- PtPd$_8$As$_2$ (P$\bar{1}$), V$_\text{Pd}$ (q = 0) (next to 2 As), 33-atom simulation cell: r2SCAN meta-GGA density of states within about 0.4 eV of the Fermi level 0.661 states/eV per atom
- UAuCu$_4$ (F$\bar{4}$3m), Zn$_\text{Cu}$, with 6.25% zinc: r2SCAN meta-GGA (remark: not the ground state) density of states within about 0.4 eV of the Fermi level 0.721 states/eV per atom, spin polarisation near the Fermi level 39.04 %, net spin moment of the cell 9.365 μB, largest spin moment on one atom 2.148 μB
- Y2AgZn3Ga4 (P-4m2): r2SCAN-L density of states within about 0.4 eV of the Fermi level 0.345 states/eV per atom
- EuRu$_2$P$_2$ (I4/mmm): HISS density of states within about 0.4 eV of the Fermi level 0.242 states/eV per atom, spin polarisation near the Fermi level 13.07 %, largest spin moment on one atom 6.928 μB
- rutile-type ruthenium dioxide: HSE06 hybrid DFT density of states within about 0.4 eV of the Fermi level 0.235 states/eV per atom
- Ge2Si2C (Imm2): optPBE-vdW density of states within about 0.4 eV of the Fermi level 0.097 states/eV per atom
- Cu$_{11}$Sb$_3$ (Pm), Sb$_\text{Cu}$ (q = 0) (site 1 of 11), 28-atom simulation cell: HSE06 hybrid DFT density of states within about 0.4 eV of the Fermi level 0.180 states/eV per atom
- ZrMnRh$_2$ (Fm$\bar{3}$m), Rh$_\text{Zr}$ (q = 0), 32-atom simulation cell: r2SCAN meta-GGA density of states within about 0.4 eV of the Fermi level 0.382 states/eV per atom, spin polarisation near the Fermi level -4.22 %, net spin moment of the cell 40.97 μB, largest spin moment on one atom 4.195 μB
- SnSiGe$_4$C$_2$ (Pm): GFN1-xTB (tight binding) density of states within about 0.4 eV of the Fermi level 0.252 states/eV per atom
- TiTaW$_2$ (P4mm), W$_\text{Ti}$ (q = 0), 32-atom simulation cell: HSE06 hybrid DFT density of states within about 0.4 eV of the Fermi level 0.811 states/eV per atom
- Pd2Al (Pnma), Mo substituting for Pd (site 2 of 2), 6.25% Mo: GGA-PBEsol density of states within about 0.4 eV of the Fermi level 0.437 states/eV per atom
- Hf$_5$Si$_4$ (P4$_1$2$_1$2), Ti$_\text{Hf}$ (6-fold site), site fraction 1/20: GGA-PBEsol density of states within about 0.4 eV of the Fermi level 0.508 states/eV per atom